Computed values

| Compound | Functional | Remark | Valence offset (film less substrate) [eV] | Conduction offset (film less substrate) [eV] |
|---|---|---|---|---|
| I-42m Cu2HgSiTe4(001) on Fd-3m Ge(100) | r2SCAN+rVV10 with HSE06 band edges | - | -0.675 | -0.652 |
| cubic GeTe(111) grown on cubic C(111), coincidence cell 3 | r2SCAN+rVV10 with HSE06 band edges | - | 1.29 | -3.73 |
| Li2O(111) grown on RbPrSe2(0001) | r2SCAN+rVV10 with HSE06 band edges | 4f levels left out | -2.61 | 1.54 |
| SiO2(110) (I-42d) grown on monoclinic HfZrO4(001) [ferroelectric hafnia (100)] | r2SCAN+rVV10 with HSE06 band edges | - | -1.17 | 0.937 |
| RbBr(100) grown on MgS(100) | r2SCAN+rVV10 with HSE06 band edges | - | -1.30 | 0.224 |
| I-42d CuAlS2(110) on I-42d CuAlTe2(110) | r2SCAN+rVV10 with HSE06 band edges | - | -0.669 | 0.355 |
| P63/mmc GaSe(0001) on I-42d ZnCN2(110) | r2SCAN+rVV10 with HSE06 band edges | - | 1.62 | -1.51 |
| Pnma BaH2(011) on P42/mnm MgF2(110) | r2SCAN+rVV10 with HSE06 band edges | - | 4.53 | -1.21 |
| BaTe(100) grown on BaSe3(100), coincidence cell 2 | r2SCAN+rVV10 with HSE06 band edges | - | 0.344 | 0.530 |
| rhombohedral InSe(0001) grown on hexagonal CdS(10-10) | r2SCAN+rVV10 with HSE06 band edges | - | 0.240 | -0.828 |
| I4/m CsAgO(110) on P42/mnm SnO2(100) | r2SCAN+rVV10 with HSE06 band edges | - | 2.54 | 2.42 |
| cubic CdSe(110) grown on RbLuO2(10-14) | r2SCAN+rVV10 with HSE06 band edges | - | 0.0463 | -3.73 |
| AgInSe2(110) grown on Cs2TeCl6(110) | r2SCAN+rVV10 with HSE06 band edges | - | 1.88 | -0.425 |
| ZnSnO3(11-20) grown on MgF2(100) | r2SCAN+rVV10 with HSE06 band edges | - | 2.62 | -3.86 |
| P-421m BaS3(100) on P4/nmm LaOCl(001) | r2SCAN+rVV10 with HSE06 band edges | - | 1.91 | -1.24 |
| WSe2(0001) grown on AlGaN2(100) [wurtzite (11-20)] | r2SCAN+rVV10 with HSE06 band edges | - | 1.62 | -1.35 |